Simulation summary

Within DD-RSH-CAM, a cadmium atom occupying a zinc lattice site (CdZn) in tetragonal MgZnSe2 (space group P-4m2, #115) (alloy with ordered site occupancies) is found to have a dNN(Cd–Se) at q = +2 of 2.51 angstrom, a distance of the Cd atom from the lattice site, charge +2 of 0.73 angstrom, a dNN(Cd–Se) at q = 0 of 2.61 angstrom and a distance of the Cd atom from the lattice site, charge 0 of 0.01 angstrom.